DFT results

Q: What does rev-vdW-DF2 give for Ti₂CrS₂Se₄ in P3m1?
A: The crystallographic density Dx is 4.872 g/cm3, the mean NN distance is 2.467 angstrom, the cell parameter a is 3.454 angstrom, the c is 17.41 angstrom and the average Cr-site bond length (6 nearest neighbors) is 2.425 angstrom.

Task: estimate the SCAN result for the barium titanium oxide BaTiO₃ in I4/m.
Answer: conduction-band effective mass 3.47 mₑ
Experiment gives BaTiO3 (P4mm) an electron mass of 6.5 m_e.

Q: What does PBE+SOC give for the Li-La-In compound LiLaIn₆ in P4/mmm?
A: The density of states N(E) averaged over approximately EF ± 0.2 eV is 0.497 states/eV per atom.

Task: estimate the PET-OMat-S (machine-learned potential) result for HfRuN in Pm.
Answer: lowest optical-branch frequency at the BZ center (negative for an imaginary mode) -49.27 1/cm

Q: What does hybrid DFT (HSE06) give for SrCaPbTiO6 in I-4 (-1.5% biaxial strain in the (001) plane)?
A: The calculated band gap is 3.21 eV.

Q: What does DFT-PBEsol give for H₂InFeSe₄ in Pm?
A: The crystallographic density Dx is 5.261 g/cm3, the mean NN distance is 2.071 angstrom, the cell parameter a is 3.704 angstrom, the lattice parameter b is 4.746 angstrom, the c is 8.962 angstrom and the conventional unit cell angle β is 101.8 °.

Task: estimate the DFT-PBE result for Cs2TlBiBr6 in Fm-3m (+1.5% biaxial strain in the (001) plane).
Answer: volume 45.3 Å³ per atom

Q: What does DFT-PBE give for Ti₂CN in P4/mmm?
A: The volume is 9.8 Å³ per atom.